{"compound": "SnCdCu2Se2S2", "space_group": "C2, No. 5", "method": "r²SCAN", "abs(C_Q) for S [MHz]": 16.6, "highest S NQR frequency [MHz]": 8.44}
{"compound": "PdNiMo", "space_group": "Imm2, No. 44", "method": "r²SCAN", "abs(C_Q) for Ni [MHz]": 10.4, "highest Ni NQR frequency [MHz]": 5.72, "principal EFG component V_zz at the Pd site [×10²¹ V/m²]": -4.56, "electric field gradient asymmetry η at the palladium nucleus": 0.52, "abs(C_Q) for Pd [MHz]": 72.7, "highest Pd NQR frequency [MHz]": 20.8}
{"compound": "C16H10BrF3N2O", "space_group": "P-1, No. 2", "method": "r2SCAN+rVV10", "abs(C_Q) for Br [MHz]": 549, "highest Br NQR frequency [MHz]": 275}
{"compound": "CrInO4F", "space_group": "C2/m, No. 12", "method": "r²SCAN", "abs(C_Q) for Cr [MHz]": 3.75, "highest Cr NQR frequency [MHz]": 1.90, "principal EFG component V_zz at the F site [×10²¹ V/m²]": 8.03, "electric field gradient asymmetry η at the fluorine nucleus": 0.88}
{"compound": "LaBa2GeS5", "space_group": "Cmc21, No. 36", "method": "r2SCAN+rVV10", "abs(C_Q) for Ge [MHz]": 45.1, "highest Ge NQR frequency [MHz]": 7.46}
{"compound": "MnBiRbI6", "space_group": "P312, No. 149", "method": "r2SCAN+U+rVV10", "abs(C_Q) for Bi [MHz]": 12.3, "highest Bi NQR frequency [MHz]": 2.05, "principal EFG component V_zz at the Mn site [×10²¹ V/m²]": -0.31, "electric field gradient asymmetry η at the manganese nucleus": 0.00, "abs(C_Q) for Mn [MHz]": 2.46, "highest Mn NQR frequency [MHz]": 0.737}
{"compound": "ZnAg2Cu", "space_group": "P4mm, No. 99", "method": "r²SCAN", "abs(C_Q) for Zn [MHz]": 0.727, "highest Zn NQR frequency [MHz]": 0.218}
{"compound": "InPd4Ba4", "space_group": "P42/n, No. 86", "method": "r²SCAN", "abs(C_Q) for Pd [MHz]": 153, "highest Pd NQR frequency [MHz]": 44.2, "principal EFG component V_zz at the In site [×10²¹ V/m²]": 6.83, "electric field gradient asymmetry η at the indium nucleus": 0.00, "abs(C_Q) for In [MHz]": 127, "highest In NQR frequency [MHz]": 21.2}
{"compound": "TiAlCsO4", "space_group": "Imm2, No. 44", "method": "r²SCAN", "abs(C_Q) for Ti [MHz]": 8.13, "highest Ti NQR frequency [MHz]": 1.60}
{"compound": "ScTi2Ir9", "space_group": "P4/mmm", "method": "r²SCAN", "abs(C_Q) for Ti [MHz]": 1.10, "highest Ti NQR frequency [MHz]": 0.236}
{"compound": "Rh7Sc4Sb6", "space_group": "Im-3m, No. 229", "method": "r²SCAN", "abs(C_Q) for Sb [MHz]": 78.2, "highest Sb NQR frequency [MHz]": 23.5}
{"compound": "C28H18Br4CuF2N2O2", "space_group": "C2, No. 5", "method": "r2SCAN+rVV10", "abs(C_Q) for Cu [MHz]": 42.7, "highest Cu NQR frequency [MHz]": 23.6, "principal EFG component V_zz at the O site [×10²¹ V/m²]": 12.1, "electric field gradient asymmetry η at the oxygen nucleus": 0.60, "abs(C_Q) for O [MHz]": 7.50, "highest O NQR frequency [MHz]": 2.12}
{"compound": "BiSb2Se4", "space_group": "Cmcm", "method": "r2SCAN+rVV10", "abs(C_Q) for Sb [MHz]": 95.0, "highest Sb NQR frequency [MHz]": 26.9}
{"compound": "TcNiO2", "space_group": "C2/m, No. 12", "method": "r2SCAN+U", "abs(C_Q) for Tc [MHz]": 72.3, "highest Tc NQR frequency [MHz]": 12.0}
{"compound": "MgCuLaS3", "space_group": "P21/m, No. 11", "method": "r²SCAN", "abs(C_Q) for Cu [MHz]": 3.90, "highest Cu NQR frequency [MHz]": 1.96, "principal EFG component V_zz at the Mg site [×10²¹ V/m²]": -0.57, "electric field gradient asymmetry η at the magnesium nucleus": 0.39, "abs(C_Q) for Mg [MHz]": 2.75, "highest Mg NQR frequency [MHz]": 0.802}
{"compound": "PtLiRbCl6", "space_group": "P312, No. 149", "method": "r2SCAN+rVV10", "abs(C_Q) for Li [MHz]": 0.025, "highest Li NQR frequency [MHz]": 0.013, "principal EFG component V_zz at the Cl site [×10²¹ V/m²]": 27.3, "electric field gradient asymmetry η at the chlorine nucleus": 0.15, "abs(C_Q) for Cl [MHz]": 53.9, "highest Cl NQR frequency [MHz]": 27.1}
{"compound": "NpSc2CuO8", "space_group": "C2/m, No. 12", "method": "r2SCAN+U", "remark": "Its Cu is formally divalent, but has no moment here. Opposed spins weren't tried, and may lie lower and have a far wider gap, so this state and its values may be false", "abs(C_Q) for Sc [MHz]": 15.0, "highest Sc NQR frequency [MHz]": 3.21}
{"compound": "Ta2Sm2O7Cl2", "space_group": "C2/m, No. 12", "method": "r²SCAN", "abs(C_Q) for Cl [MHz]": 7.02, "highest Cl NQR frequency [MHz]": 3.99}
{"compound": "C9H7NOS2", "space_group": "P21/c", "method": "r2SCAN+rVV10", "abs(C_Q) for N [MHz]": 3.32, "highest N NQR frequency [MHz]": 2.61}
{"compound": "Ca2Ni3ZnP4", "space_group": "P-4m2", "method": "r²SCAN", "abs(C_Q) for Zn [MHz]": 0.556, "highest Zn NQR frequency [MHz]": 0.167}
{"compound": "InNi2Ca2", "space_group": "C2/c, No. 15", "method": "r²SCAN", "abs(C_Q) for Ni [MHz]": 2.85, "highest Ni NQR frequency [MHz]": 1.46, "principal EFG component V_zz at the In site [×10²¹ V/m²]": -6.95, "electric field gradient asymmetry η at the indium nucleus": 0.20, "abs(C_Q) for In [MHz]": 130, "highest In NQR frequency [MHz]": 21.5}
{"compound": "PbCd2Cs4Ge", "space_group": "Amm2, No. 38", "method": "r²SCAN", "abs(C_Q) for Ge [MHz]": 13.7, "highest Ge NQR frequency [MHz]": 2.28}
{"compound": "MoSBr", "space_group": "F-43m, No. 216", "method": "r²SCAN", "abs(C_Q) for S [MHz]": 6.93, "highest S NQR frequency [MHz]": 3.47, "principal EFG component V_zz at the Br site [×10²¹ V/m²]": -17.1, "electric field gradient asymmetry η at the bromine nucleus": 0.00, "abs(C_Q) for Br [MHz]": 128, "highest Br NQR frequency [MHz]": 64.0}
{"compound": "Zn4AsNI2", "space_group": "I-4", "method": "r²SCAN", "abs(C_Q) for As [MHz]": 15.6, "highest As NQR frequency [MHz]": 7.78, "principal EFG component V_zz at the N site [×10²¹ V/m²]": 0.69, "electric field gradient asymmetry η at the nitrogen nucleus": 0.00, "abs(C_Q) for N [MHz]": 0.342, "highest N NQR frequency [MHz]": 0.256}